DFT results

Task: estimate the CCSD(T)//ωB97X-D3(BJ) result for the gas-phase formation of SiH$_{2}$INHNH$_{2}$ and HI from SiH$_{2}$I$_{2}$ and N$_{2}$H$_{4}$ by protonolysis.
Answer: reaction enthalpy at 298 K 11.7 kJ/mol

Q: What does PBE0-D3(BJ) give for the gas-phase reaction Ta(vinyl)Cl4 → TaHCl4 + C2H2 (remark: not checked against measurements)?
A: The reaction enthalpy at 298 K is 191.5 kJ/mol and the reaction entropy at 298 K and 1 bar is 135 J/(mol K).

Task: estimate the r2SCAN-D4//PBE0-D3(BJ) result for the gas-phase reaction BCl2(NHiPr) → BCl2(NH2) + propene (remark: not checked against measurements).
Answer: reaction enthalpy at 298 K 76.5 kJ/mol

Task: estimate the ωB97M(2)//PBE0-D3(BJ) result for the gas-phase reaction TaH3Cp2 → TaH3Cp + Cp (remark: not checked against measurements; far from the other functionals).
Answer: reaction enthalpy at 298 K 500.1 kJ/mol

Q: What does PBE0-D3(BJ) give for the gas-phase reaction CoH(PF3)4 → Co(PF3)4 + H (remark: not checked against measurements)?
A: The reaction enthalpy at 298 K is 277.7 kJ/mol and the reaction entropy at 298 K and 1 bar is 141 J/(mol K).

Q: What does ωB97M-V//PBE0-D3(BJ) give for the gas-phase reaction LaBr3 + H2O → LaBr2(OH) + HBr (remark: not checked against measurements)?
A: The reaction enthalpy at 298 K is 38.5 kJ/mol, the Gibbs energy of reaction at 298 K and 1 bar is 34 kJ/mol, the Gibbs energy of reaction at 500 K and 1 bar is 30 kJ/mol and the Gibbs energy of reaction at 700 K and 1 bar is 25 kJ/mol.

Q: What does CCSD(T)//ωB97X-D3(BJ) give for the abstraction reaction BBr$_{3}$ + CH$_{3}$ → BBr$_{2}$ + CH$_{3}$Br in the gas phase?
A: The reaction enthalpy at 298 K is 122.8 kJ/mol.

Q: What does PBE0-D3(BJ)//ωB97X-D3(BJ) give for the gas-phase oxidative addition Ir(acac)(cod) + H2O → IrH(acac)(cod)(OH) (acac: acetylacetonate, cod: 1,5-cyclooctadiene) (remark: the same calculation in ωB97M-V missed its lab check on transition metals' reaction enthalpies)?
A: The reaction enthalpy at 298 K is 45.7 kJ/mol.

Task: estimate the r2SCAN-D4//PBE0-D3(BJ) result for the gas-phase reaction PtCl2(CO)2 → PtCl2(CO) + CO (remark: not checked against measurements).
Answer: reaction enthalpy at 298 K 188.5 kJ/mol

Q: What does ωB97M-V//PBE0-D3(BJ) give for the gas-phase reaction SiF4 + NH3 → SiF3(NH2) + HF?
A: The reaction enthalpy at 298 K is 63.4 kJ/mol, the Gibbs energy of reaction at 298 K and 1 bar is 57 kJ/mol, the Gibbs energy of reaction at 500 K and 1 bar is 52 kJ/mol and the Gibbs energy of reaction at 700 K and 1 bar is 46 kJ/mol.

Task: estimate the ωB97M-V//ωB97X-D3(BJ) result for the gas-phase reaction Hf(CH3)2Cp2 + Si(O)(OSiH3)2 → Hf(OSi(OSiH3)2(cyclo[CHCHCHCHCH]))(CH3)2Cp (second reactant: a molecular model of a silanone, which is an Si=O; surface modeled: silica) (remark: not checked against measurements).
Answer: reaction enthalpy at 298 K -234.9 kJ/mol, Gibbs energy of reaction at 100 °C and 1 bar -170.4 kJ/mol, Gibbs energy of reaction at 200 °C and 1 bar -151.8 kJ/mol, Gibbs energy of reaction at 300 °C and 1 bar -133.2 kJ/mol and Gibbs energy of reaction at 400 °C and 1 bar -114.7 kJ/mol

Q: What does ωB97M-V//PBE0-D3(BJ) give for the gas-phase reaction PH2(tBu) → PH3 + Me2C=CH2 (remark: not checked against measurements)?
A: The reaction enthalpy at 298 K is 83.7 kJ/mol, the Gibbs energy of reaction at 298 K and 1 bar is 36 kJ/mol, the Gibbs energy of reaction at 500 K and 1 bar is 5 kJ/mol and the Gibbs energy of reaction at 700 K and 1 bar is -26 kJ/mol.

Q: What does ωB97M(2)//PBE0-D3(BJ) give for the gas-phase reaction WO2Cl2 + NH3 → WO2Cl(NH2) + HCl (remark: not checked against measurements)?
A: The reaction enthalpy at 298 K is 33.6 kJ/mol.

Q: What does CCSD(T)//ωB97X-D3(BJ) give for the ligand redistribution B(CH$_{3}$)$_{3}$(g) + BH$_{3}$(g) → BH(CH$_{3}$)$_{2}$(g) + BH$_{2}$CH$_{3}$(g) (remark: not checked against measurements)?
A: The reaction enthalpy at 298 K is -1.3 kJ/mol.

Q: What does r2SCAN-D4//PBE0-D3(BJ) give for the gas-phase reaction Ge(OEt)4 + H2O → Ge(OH)(OEt)3 + EtOH (remark: not checked against measurements)?
A: The reaction enthalpy at 298 K is 4.4 kJ/mol.

Q: What does RPBE//PBE0-D3(BJ) give for the gas-phase reaction CH3CH(CH3)NHCCH → CH3CHCH3 + CHCNH (remark: not checked against measurements)?
A: The reaction enthalpy at 298 K is 213.2 kJ/mol.